Calculated properties

Task: estimate the DFT-r2SCAN result for CaAu5Zn2 in Immm.
Answer: ρλ product along the least favorable axis 21.3 ×10⁻¹⁶ Ω m²

Task: estimate the DFT-r2SCAN result for monoclinic Ir2Mg3Y4 in P2/m.
Answer: ρλ product along the least favorable axis 20.9 ×10⁻¹⁶ Ω m²

Task: estimate the DFT-r2SCAN result for AgPd2Se3 in P-3m1.
Answer: ρλ product along the least favorable axis 875 ×10⁻¹⁶ Ω m²

Q: What does DFT-r2SCAN give for Fe3Co5 in Fmmm?
A: The ρλ product along the least favorable axis is 7.26 ×10⁻¹⁶ Ω m² and the charge-current spin polarization Pj is 60 %.

Q: What does DFT-r2SCAN give for NiCu4Sn in Pmmn?
A: The ρλ product along the least favorable axis is 10.2 ×10⁻¹⁶ Ω m².

Q: What does DFT-r2SCAN give for tetragonal Ga3PtSr in I4mm?
A: The ρλ product along the least favorable axis is 17.0 ×10⁻¹⁶ Ω m².

Q: What does DFT-r2SCAN give for orthorhombic Pd4Si6Y5 in Immm?
A: The ρλ product along the least favorable axis is 73.4 ×10⁻¹⁶ Ω m².

Task: estimate the DFT-r2SCAN result for triclinic GeNi4Pt2 in P1.
Answer: ρλ product along the least favorable axis 16.9 ×10⁻¹⁶ Ω m² and charge-current spin polarization Pj 62 %

Q: What does DFT-r2SCAN give for tetragonal In2MgPt9 in P4/mmm?
A: The ρλ product along the least favorable axis is 15.9 ×10⁻¹⁶ Ω m².

Task: estimate the DFT-r2SCAN result for orthorhombic BaIn7Sn5 in Imm2.
Answer: ρλ product along the least favorable axis 24.3 ×10⁻¹⁶ Ω m²

Task: estimate the DFT-r2SCAN result for hexagonal Al9LaNi2 in P6/mmm.
Answer: ρλ product along the least favorable axis 14.8 ×10⁻¹⁶ Ω m²

Task: estimate the DFT-r2SCAN result for rhombohedral Ag2Al7Ca2Sr in R-3m.
Answer: ρλ product along the least favorable axis 29.6 ×10⁻¹⁶ Ω m²

Task: estimate the DFT-r2SCAN result for Zr2SeS2 in C2/c.
Answer: ρλ product along the least favorable axis 29.3 ×10⁻¹⁶ Ω m²

Q: What does DFT-r2SCAN give for orthorhombic In3Nb12Ti in Pmmm?
A: The ρλ product along the least favorable axis is 15.8 ×10⁻¹⁶ Ω m².

Q: What does DFT-r2SCAN give for orthorhombic Al5Ti3 in Pmmm?
A: The ρλ product along the least favorable axis is 17.0 ×10⁻¹⁶ Ω m².

Q: What does DFT-r2SCAN give for tetragonal Al5Rh4Ru in P4/mmm?
A: The ρλ product along the least favorable axis is 24.1 ×10⁻¹⁶ Ω m².

Task: estimate the DFT-r2SCAN result for Nb4SnC2S in P-6m2.
Answer: ρλ product along the least favorable axis 30.6 ×10⁻¹⁶ Ω m²

Q: What does DFT-r2SCAN give for hexagonal Cu2In3Sr in P6/mmm?
A: The ρλ product along the least favorable axis is 15.1 ×10⁻¹⁶ Ω m².

Task: estimate the DFT-r2SCAN result for tetragonal AuNNb2V in P4/mmm.
Answer: ρλ product along the least favorable axis 24.9 ×10⁻¹⁶ Ω m²

Task: estimate the r2SCAN+rVV10 result for trigonal La3P2 in P-3m1.
Answer: ρλ product along the least favorable axis 70.6 ×10⁻¹⁶ Ω m² and charge-current spin polarization Pj -14 %

Task: estimate the DFT-r2SCAN result for orthorhombic Ga2MnPt2 in Pmmn.
Answer: ρλ product along the least favorable axis 18.5 ×10⁻¹⁶ Ω m² and charge-current spin polarization Pj 40 %

Q: What does DFT-r2SCAN give for SrRh3Si7 in R-3c?
A: The ρλ product along the least favorable axis is 47.8 ×10⁻¹⁶ Ω m².

Task: estimate the r2SCAN+rVV10 result for Y5AlTe4 in I4/m.
Answer: ρλ product along the least favorable axis 28.9 ×10⁻¹⁶ Ω m²

Task: estimate the r2SCAN+rVV10 result for BaLaCu2Sb2 in P-3m1.
Answer: ρλ product along the least favorable axis 722 ×10⁻¹⁶ Ω m²

Task: estimate the DFT-r2SCAN result for tetragonal Au2InY5 in I4/mcm.
Answer: ρλ product along the least favorable axis 24.8 ×10⁻¹⁶ Ω m² and charge-current spin polarization Pj -7 %

Q: What does DFT-r2SCAN give for orthorhombic Ga2PtSc6 in Immm?
A: The ρλ product along the least favorable axis is 91.2 ×10⁻¹⁶ Ω m² and the charge-current spin polarization Pj is -15 %.

Q: What does DFT-r2SCAN give for tetragonal Al5NbRh4 in P4/mmm?
A: The ρλ product along the least favorable axis is 28.0 ×10⁻¹⁶ Ω m².

Task: estimate the DFT-r2SCAN result for orthorhombic Ga3MgSr3 in Cmcm.
Answer: ρλ product along the least favorable axis 57.5 ×10⁻¹⁶ Ω m² and charge-current spin polarization Pj -25 %

Q: What does DFT-r2SCAN give for orthorhombic Al4Ca3Pd4 in Immm?
A: The ρλ product along the least favorable axis is 24.8 ×10⁻¹⁶ Ω m².

Task: estimate the DFT-r2SCAN result for orthorhombic CaGa2Pt5 in Immm.
Answer: ρλ product along the least favorable axis 26.2 ×10⁻¹⁶ Ω m²

Q: What does DFT-r2SCAN give for tetragonal HRhV in P4/mmm?
A: The ρλ product along the least favorable axis is 9.61 ×10⁻¹⁶ Ω m².

Q: What does DFT-r2SCAN give for Ba2Mg3In4 in Cmce?
A: The ρλ product along the least favorable axis is 30.8 ×10⁻¹⁶ Ω m².